1. bare Cu(111) versus amorphous HfO2 with 6.7 OH per nm², initial uptake of (cyclopentadienyl)tris(dimethylamido)hafnium after the inhibitor 3-hexyne (100 Pa; a layer with a one-molecule gap in each cell wherever it stays), precursor at 10 Pa: transition-state theory on r2SCAN+rVV10 (no better than guessing on published processes) (remark: this method missed its lab check on sticking probabilities; first steps on ideal surfaces, not a film's selectivity; one patch of a glass that a learned potential made; this approach missed its lab check on selectivity; uptake on Cu(111) is rough) log10 of the Cu(111)/HfO2 uptake rate ratio at 250 °C -6.6, log10 of the Cu(111)/HfO2 uptake rate ratio at 350 °C -6.6